Computed values

[TASK] cubic AgLuCs2Br6 [Fm-3m], neutral Cs vacancy, 30 atoms/cell: net magnetic moment of the simulation cell (spin only) = 1.02 Bohr magnetons, highest spin magnetic moment among all atomic sites = 0.123 Bohr magnetons
[N12] BaMg2As2O8 [R-3], Mo substituting for As, 1 in 8: net magnetic moment of the simulation cell (spin only) = 1.001 Bohr magnetons, highest spin magnetic moment among all atomic sites = 0.715 Bohr magnetons
[TPSSh] In2AlN3 [R3], neutral Al vacancy (site 1 of 2), 24-atom cell: net magnetic moment of the simulation cell (spin only) = 3 Bohr magnetons, highest spin magnetic moment among all atomic sites = 0.570 Bohr magnetons
[PBEsol+D3(BJ)] tetragonal ZnMg7O8 [P4/mmm], neutral Mg vacancy (site 4 of 4), 32 atoms/cell (remark: doubtful: the moment doesn't fit the electron count, so bands are partly filled on this k-mesh): net magnetic moment of the simulation cell (spin only) = 1.725 Bohr magnetons, highest spin magnetic moment among all atomic sites = 0.152 Bohr magnetons
[SOGGA11] triclinic InPS3Se [P1], Cl dopant on a S site (site 2 of 3), 1 out of 18: net magnetic moment of the simulation cell (spin only) = 1 Bohr magnetons, highest spin magnetic moment among all atomic sites = 0.213 Bohr magnetons
[vdW-DF-C09] rhombohedral Zn5Cd2S7 [R3m], N dopant on a S site (site 5 of 7), 1 out of 21 (remark: doubtful: the moment doesn't fit the electron count, so bands are partly filled on this k-mesh): net magnetic moment of the simulation cell (spin only) = 0.502 Bohr magnetons, highest spin magnetic moment among all atomic sites = 0.087 Bohr magnetons
[TASK] monoclinic TiPbO3 [C2/c], P dopant on an O site (site 2 of 3), 1 out of 24: net magnetic moment of the simulation cell (spin only) = 1 Bohr magnetons, highest spin magnetic moment among all atomic sites = 0.357 Bohr magnetons
[HSE06] orthorhombic Mg3S2Se [Immm], P dopant on a S site, 1 out of 18: net magnetic moment of the simulation cell (spin only) = 1 Bohr magnetons, highest spin magnetic moment among all atomic sites = 0.452 Bohr magnetons
[PBEsol] tetragonal AlAgSiO4 [I-4], Ga dopant on a Si site, 1 out of 5: net magnetic moment of the simulation cell (spin only) = 1 Bohr magnetons, highest spin magnetic moment among all atomic sites = 0.116 Bohr magnetons
[vdW-DF2] trigonal ZnLiNaTe2 [P3m1], Hg dopant on a Na site, 1 out of 9 (remark: doubtful): net magnetic moment of the simulation cell (spin only) = 0.456 Bohr magnetons, highest spin magnetic moment among all atomic sites = 0.104 Bohr magnetons
[EV93] rhombohedral IrBa4O6 [R-3c], Cs dopant on a Ba site (8-fold site), 1 out of 16: net magnetic moment of the simulation cell (spin only) = 4.996 Bohr magnetons, highest spin magnetic moment among all atomic sites = 0.796 Bohr magnetons
[PBEsol] Na3NbS2Se2 [Fmm2], neutral Nb vacancy, 32-atom cell: net magnetic moment of the simulation cell (spin only) = 1 Bohr magnetons, highest spin magnetic moment among all atomic sites = 0.316 Bohr magnetons
[r²SCAN] orthorhombic Zn2MgSe2Te [Imm2], Bi dopant on a Mg site, 1 out of 5: net magnetic moment of the simulation cell (spin only) = 1 Bohr magnetons, highest spin magnetic moment among all atomic sites = 0.316 Bohr magnetons
[r²SCAN] PuO [R-3m], neutral Pu vacancy, 28-atom cell: net magnetic moment of the simulation cell (spin only) = 7.396 Bohr magnetons, highest spin magnetic moment among all atomic sites = 4.593 Bohr magnetons
[r2SCAN+D3(BJ)] monoclinic ZnRbI3 [C2/m], neutral I interstitial, 30 atoms/cell: net magnetic moment of the simulation cell (spin only) = 1 Bohr magnetons, highest spin magnetic moment among all atomic sites = 0.508 Bohr magnetons
[LDA] monoclinic Sn3O4 [P2_1/c], Cu dopant on a Sn site (6-fold site), 1 out of 12 (remark: doubtful): net magnetic moment of the simulation cell (spin only) = 0.000 Bohr magnetons, highest spin magnetic moment among all atomic sites = 0.000 Bohr magnetons
[r²SCAN] B-Nb2O5 [C2/c], Gd dopant on a Nb site, 1 out of 8: net magnetic moment of the simulation cell (spin only) = 5 Bohr magnetons, highest spin magnetic moment among all atomic sites = 6.732 Bohr magnetons
[r2SCAN+rVV10] Ag2SnTiS4 [Pmn21], Li substituting for Sn, 1 in 4 (remark: doubtful: the moment doesn't fit the electron count, so bands are partly filled on this k-mesh): net magnetic moment of the simulation cell (spin only) = 0.536 Bohr magnetons, highest spin magnetic moment among all atomic sites = 0.049 Bohr magnetons
[LDA] monoclinic AlWO4 [C2/m], Sc dopant on a W site, 1 out of 6: net magnetic moment of the simulation cell (spin only) = 1 Bohr magnetons, highest spin magnetic moment among all atomic sites = 0.355 Bohr magnetons
[MS-B86bl] tetragonal Ag4Cl3Br [I-42m], Te dopant on a Cl site (site 2 of 2), 1 out of 12 (remark: doubtful): net magnetic moment of the simulation cell (spin only) = 0.333 Bohr magnetons, highest spin magnetic moment among all atomic sites = 0.086 Bohr magnetons
[r²SCAN] orthorhombic Ag2CaGeF8 [Cmmm], neutral Ge on the Ag site, 24 atoms/cell: net magnetic moment of the simulation cell (spin only) = 1 Bohr magnetons, highest spin magnetic moment among all atomic sites = 0.227 Bohr magnetons
[HLE17] rhombohedral Ga2Mg3O6 [R3m], neutral Ga vacancy (5-fold site), 33 atoms/cell: net magnetic moment of the simulation cell (spin only) = 2.997 Bohr magnetons, highest spin magnetic moment among all atomic sites = 0.679 Bohr magnetons
[HSE06] rhombohedral TiCr2MnSe6 [R3], Sn dopant on a Cr site (site 1 of 2), 1 out of 6 (remark: doubtful: the run may have ended in a false, metastable or unconverged electronic or spin state): net magnetic moment of the simulation cell (spin only) = 1 Bohr magnetons
[r2SCAN+rVV10] tetragonal NiCo14Ir [P4/mmm], Ga dopant on a Co site (site 5 of 5), 1 out of 28 (remark: doubtful): net magnetic moment of the simulation cell (spin only) = 53.02 Bohr magnetons